When a surface Ge atom (bonded to H and 3 Ge; level with the surface's top heavy atom; one of 8 alike) of H/Ge(100)-(2×1) (1 ML, one H per dimer atom) is calculated with HSE06 ΔSCF on r2SCAN+rVV10 geometries (remark: a 3p hole stands in for the 3d one), the core-level Ge 3d5/2 binding energy (from the vacuum level, calibrated to one measured line) is 33.86 eV and the core-level Ge 3d5/2 binding-energy shift (relative to the substrate's own line) is 0.15 eV.